Q: What does DFT (r2SCAN) give for Ag3ReBr2F6 (C2/m)?
A: The average net Bader charge per Ag atom is 0.63 e, the average net Bader charge per Re atom is 2.89 e, the average net Bader charge per Br atom is -0.43 e and the average net Bader charge per F atom is -0.65 e.

Task: estimate the DFT (r2SCAN) result for Mg5In2 (Cmcm, No. 63).
Answer: average net Bader charge per Mg atom 1.06 e and average net Bader charge per In atom -2.66 e

Task: estimate the r²SCAN+U result for CaGe2VO6 (C2/c).
Answer: average net Bader charge per Ca atom 1.63 e, average net Bader charge per Ge atom 2.44 e, average net Bader charge per V atom 1.57 e and average net Bader charge per O atom -1.35 e

Q: What does DFT (r2SCAN) give for MoRh5In4 (P4/mmm, No. 123)?
A: The average net Bader charge per Mo atom is 0.80 e, the average net Bader charge per Rh atom is -0.68 e and the average net Bader charge per In atom is 0.65 e.

Q: What does DFT (r2SCAN) give for Ti2RhPtCu2Al2 (P-4m2, No. 115)?
A: The average net Bader charge per Ti atom is 1.47 e, the average net Bader charge per Rh atom is -2.33 e, the average net Bader charge per Pt atom is -2.63 e, the average net Bader charge per Cu atom is -0.65 e and the average net Bader charge per Al atom is 1.66 e.

Q: What does DFT (r2SCAN) give for Ti5Pt3O (P63/mcm, No. 193)?
A: The average net Bader charge per Ti atom is 1.51 e, the average net Bader charge per Pt atom is -2.04 e and the average net Bader charge per O atom is -1.39 e.

Task: estimate the DFT (r2SCAN) result for Rb3CoRh2Se6 (C2/m).
Answer: average net Bader charge per Rb atom 0.76 e, average net Bader charge per Co atom 0.66 e, average net Bader charge per Rh atom 0.36 e and average net Bader charge per Se atom -0.61 e

Task: estimate the DFT (r2SCAN) result for LaAl8 (I4/mmm, No. 139).
Answer: average net Bader charge per La atom 0.96 e and average net Bader charge per Al atom -0.12 e